Computed values

- MoP (No. 187), Cr impurity, element-rich limits at μ$_i$ = μ$_i$(pure element) or where a vacancy formation energy reaches zero, other compounds neglected: RPBE on r²SCAN geometries (remark: the same calculation in r2SCAN missed its lab check) equilibrium activation energy for diffusion by the Mo vacancy mechanism, relative to its most stable site (Mo-rich limit) 5.84 eV, equilibrium E$_a$ for Mo-vacancy-assisted diffusion from the ground-state site, P-rich 4.58 eV